Simulation summary

r2SCAN+rVV10 predicts that C17H19NO2 (P21, monoclinic) has a gap slope with pressure of -82.8 meV/GPa, a theoretical gap slope with log volume of 0.98 eV, a theoretical least direct gap slope with log volume of 0.82 eV and a hydrostatic bulk modulus of 11.9 GPa.